First-principles data

HSE06 hybrid DFT gives w-BN (P63mc) a theoretical Eg of 6.56 eV. Experiment gives BN (hexagonal, P63/mmc) a band gap of 5.97 eV (single crystal). optB88-vdW predicts that 2H-copper aluminum oxide has a theoretical Eg of 1.69 eV. RPBE+D3 gives SnGeSSe3 (P3m1) (-1.6% biaxial strain in the (0001) plane) (remark: doubtful: the gap is so narrow that the bands may be crossed or inverted) a theoretical Eg of 0.11 eV. HSE06@PBE gives InGaAl2O6 (No. 8) (-2% uniaxial strain along [100]) a theoretical Eg of 4.39 eV. MS2 predicts that CeNiAs (No. 194) has a theoretical Eg of 0.00 eV. GW (G0W0@PBE) predicts that LaScBi2O6 (No. 146) has a theoretical Eg of 3.95 eV. revPBE predicts that a sheet of ZrNCl (+1.2% biaxial strain in its plane) has a theoretical Eg of 1.76 eV. DFT (PBEsol) predicts that baddeleyite titanium dioxide (at 4 GPa) has a theoretical Eg of 2.19 eV. Experiment gives TiO2 (phase not stated) at ambient pressure a band gap of 3.2 eV (pure). PBE0 gives Al3As2Sb (No. 156) a theoretical Eg of 2.09 eV. HSE06@PBE predicts that KLiBi2O6 (R32) (-1% uniaxial strain along [1-100]) has a theoretical Eg of 0.87 eV. r2SCAN+rVV10 gives NaVO2 (C2/m) (+1.6% biaxial strain in the (100) plane) a theoretical Eg of 0.00 eV. GW (G0W0@PBE) gives CsPbCl3 (R3m) (-0.5% biaxial strain in the (0001) plane) a theoretical Eg of 3.17 eV. HSE06@PBE gives tantalum pentoxide (No. 59) (-1.5% biaxial strain in the (001) plane) a theoretical Eg of 4.30 eV. Experimentally, unstrained Ta2O5 (phase not stated) has a band gap of 3.9 eV. DFT-LDA gives ceria (CeO2) (No. 225) (+2% biaxial strain in the (111) plane) a theoretical Eg of 1.87 eV. As measured, unstrained CeO2 (cubic, Fm-3m) has a band gap of 3.2 eV. HSE06@PBE gives Sr2HfSnO6 (No. 127) a theoretical Eg of 4.70 eV. PW91 predicts that In3Al2As2Sb3 (No. 44) (-0.75% biaxial strain in the (001) plane) has a theoretical Eg of 0.00 eV. DFT (PBE) predicts that YCuCoP2 (No. 119) (-4.5% uniaxial strain along [001]) has a theoretical Eg of 0.00 eV. HSE06 hybrid DFT gives TlTiOSe (No. 25) a theoretical Eg of 0.00 eV. DFT-LDA gives Ga6NP2As3 (No. 156) (on the lattice of Al6NP2As3) a theoretical Eg of 0.00 eV. PW91 predicts that Fe2RuPd2Ni3 (Pmm2) (-1.5% biaxial strain in the (010) plane) has a theoretical Eg of 0.00 eV. HSEsol predicts that spinel nickel cobalt sulfide has a theoretical Eg of 0.00 eV. When it is measured, the band gap is 0 eV (spinel, metallic, no gap). DFT (PBE) gives NiCuAl2 (No. 10) (-1% biaxial strain in the (001) plane) a theoretical Eg of 0.00 eV. GFN1-xTB (tight binding) predicts that GeSi3C4 (No. 25) (at 4 GPa) has a theoretical Eg of 0.00 eV. DFT-LDA gives Y2AgO4 (No. 139) a theoretical Eg of 0.00 eV.